At the r2SCAN+rVV10 level, Fm-3m NaF(100) on Pmc21 ScAlN2(010) [wurtzite (10-10)] shows a work of separation of 1.00 J/m^2, a shortest nearest-neighbour distance across the interface of 2.15 Å and a dipole-induced potential shift at the interface of -1.17 eV.
At the r2SCAN+rVV10 level, P-3m1 CaO2H2(0001) on R-3m Cs2O(0001) shows a work of separation of 0.179 J/m^2, a shortest nearest-neighbour distance across the interface of 2.73 Å and a dipole-induced potential shift at the interface of -0.0627 eV.